Calculated properties

According to ωB97M-V//ωB97X-D3(BJ), the gas-phase ligand exchange MeCpPtMe3 + SiH2Cl2 → MeCpPtMe2Cl + SiH2ClCH3 (remark: not checked against measurements) has a ΔrG(100 °C, 1 bar) of 11.0 kJ mol⁻¹, a ΔrG(200 °C, 1 bar) of 10.1 kJ mol⁻¹, a ΔrG(300 °C, 1 bar) of 9.1 kJ mol⁻¹ and a ΔrG(400 °C, 1 bar) of 8.0 kJ mol⁻¹.